Simulation summary

## Sc4AlAs3Se3 (Pmm2)
DFT-HSE06 results
remark: doubtful: it includes the strain energy of another functional's geometry
formation energy referenced to the Pmm2 phases of Al5As3Se3 and Sc5As3Se3: 0.358 meV atom⁻¹